Simulation summary

| compound | symmetry | case | theory | share of the equilibrium shape on {010} [%] |
|---|---|---|---|---|
| niobium molybdenum boride NbMoB | Cmcm, no. 63 | face: (0 1 0) | PBEsol | 3 |